Crystal	Case	Theory	Remark	Result
the reaction N2H4* → 2 NH2* on Mo(110) precovered with 2.7 CH2CHCH2 per nm²	1.12 nm² cell	harmonic transition-state theory on optB88-vdW//rev-vdW-DF2	the same calculation in rev-vdW-DF2 missed its lab check on clean surfaces' barriers; any barrier to entering the layer is left out	log10 of the reactive sticking probability at 300 °C, assuming no blocking by the layer 0.0
the reaction Rh(cod)(Cp)* → Rh(cyclo[CH2CH2CHCHCH2CHCHCH])(Cp)* + H* on Rh(111) precovered with 5.1 O per nm²	1.57 nm² cell, cod: 1,5-cyclooctadiene	harmonic transition-state theory on optB88-vdW//rev-vdW-DF2	the same calculation in rev-vdW-DF2 missed its lab check on clean surfaces' barriers; any barrier to entering the layer is left out; may be too fast, as any rise to the separated fragments isn't counted	log10 of the reactive sticking probability at 300 °C, assuming no blocking by the layer 0.0
elementary step cyclo[CH₂CH₂CH₂CH₂CHCH]_ads → cyclo[CH₂CH₂CH₂CHCHCH]_ads + H_ads at the Al-terminated Al₃Ti(110) surface	-	harmonic transition-state theory on RPBE//rev-vdW-DF2	-	log10 γ at 300 °C, γ = reaction probability per gas-surface collision -16.5
the reaction SiH4* → SiH3* + H* on Ru(0001) precovered with 11.8 Si per nm²	1.02 nm² cell	harmonic transition-state theory on rev-vdW-DF2	this method missed its lab check on clean surfaces' barriers; the layer has a lower arrangement that the search missed	log10 γ at 300 °C, γ = reaction probability per gas-surface collision -2.1
the reaction O2* → 2 O* on Ir(111) precovered with 2.9 PF3 per nm²	1.03 nm² cell	harmonic transition-state theory on optB88-vdW//rev-vdW-DF2	the same calculation in rev-vdW-DF2 missed its lab check on clean surfaces' barriers; any barrier to entering the layer is left out	log10 of the reactive sticking probability at 300 °C, assuming no blocking by the layer 0.0
the reaction AlBr3* → AlBr2* + Br* on W(110)	-	harmonic transition-state theory on rev-vdW-DF2	this method missed its lab check on barriers	log10 γ at 300 °C, γ = reaction probability per gas-surface collision 0.0
reaction Al(CH3)3* → Al(CH3)2* + CH3* on Al-terminated θ-CuAl2(001) precovered with 2.2 hfac per nm²	1.83 nm² cell, hfac: hexafluoroacetylacetonate	harmonic transition-state theory on optB88-vdW//rev-vdW-DF2	the same calculation in rev-vdW-DF2 missed its lab check on clean surfaces' barriers; the surface itself rearranges; counts from the reactant's rearranged layer; the search may have missed a lower arrangement of the layer; may be too fast, as any rise to the separated fragments isn't counted	log10 of the reactive sticking probability at 300 °C, assuming no blocking by the layer -5.4
the reaction SiH2Cl2* → SiHCl2* + H* on Co/Si-terminated CoSi(100) precovered with 20.5 Co per nm²	1.17 nm² cell	harmonic transition-state theory on r²SCAN+rVV10//rev-vdW-DF2	the same calculation in rev-vdW-DF2 missed its lab check on clean surfaces' barriers; the energy of spin polarization is rev-vdW-DF2's; the saddle is mainly another motion than the bond's breaking; the slab's lower magnetic state isn't used; further bonds break past the saddle	log10 γ at 300 °C, γ = reaction probability per gas-surface collision 0.0
reaction Ru(acac)2(CO)2* → Ru(CH3C(O)CC(CH3)O)(acac)(CO)2* + H* on Al-terminated RuAl(100) precovered with 1.9 acac per nm²	1.61 nm² cell, acac: acetylacetonate	harmonic transition-state theory on RPBE//rev-vdW-DF2	the barrier may be too high, as the path starts above the reactants' lowest state; any barrier to entering the layer is left out; may be too fast, as any rise to the separated fragments isn't counted	log10 of the reactive sticking probability at 300 °C, assuming no blocking by the layer -23.8
surface decomposition of MoO₂I₂* to MoO₂I* + I* on the Si termination of tetragonal-phase MoSi₂(112)	-	harmonic transition-state theory on rev-vdW-DF2	this method missed its lab check on barriers; the barrier may be too low, as DFT didn't follow the whole path	log10 γ at 300 °C, γ = reaction probability per gas-surface collision 0.0
surface reaction H₂O(ads) → OH(ads) + H(ads) on Al/Ni-terminated NiAl(110) initially covered with 10.7 O adatoms per nm²	periodic surface cell of 0.94 square nanometres	harmonic transition-state theory on RPBE//rev-vdW-DF2	the barrier may be too high, as the path starts above the reactants' lowest state; the surface itself rearranges; any barrier to entering the layer is left out	log10 of the reactive sticking probability at 300 °C, assuming no blocking by the layer -6.1
reaction Co(iPr-amd)2* → Co(CH3CH(CH3)NC(CH2)NCH(CH3)CH3)(iPr-amd)* + H* on Si-terminated CoSi2(111) precovered with 5.4 Cl per nm²	1.49 nm² cell, iPr-amd: N,N'-diisopropylacetamidinate	harmonic transition-state theory on optB88-vdW//rev-vdW-DF2	the same calculation in rev-vdW-DF2 missed its lab check on clean surfaces' barriers; may be too fast, as any rise to the separated fragments isn't counted	log10 of the reactive sticking probability at 300 °C, assuming no blocking by the layer 0.0
reaction Co(EtCp)2* → Co(cyclo[C(CHCH3)CHCHCHCH])(EtCp)* + H* on Al/Co-terminated CoAl(110) precovered with 1.9 CH3CH(CH2)CH3 per nm²	periodic surface cell of 1.6 square nanometres	harmonic transition-state theory on RPBE//rev-vdW-DF2	the program warned about an electronic state; any barrier to entering the layer is left out; may be too fast, as any rise to the separated fragments isn't counted	log10 of the reactive sticking probability at 300 °C, assuming no blocking by the layer -20.3
the reaction SiH2Cl2* → SiHCl2* + H* on Si/Ti-terminated Ti5Si3(0001)	-	harmonic transition-state theory on optB88-vdW//rev-vdW-DF2	the same calculation in rev-vdW-DF2 missed its lab check on barriers; the saddle has no imaginary mode on a rigid slab; the program warned about an electronic state; it probably has a faster way to split	log10 γ at 300 °C, γ = reaction probability per gas-surface collision 0.0
SiHI₃* dissociation into SiHI₂* and I* on the Si-terminated C49-TiSi₂(021) surface (a < c < b)	-	harmonic transition-state theory on RPBE//rev-vdW-DF2	the saddle is mainly another motion than the bond's breaking	log10 γ at 300 °C, γ = reaction probability per gas-surface collision -10.7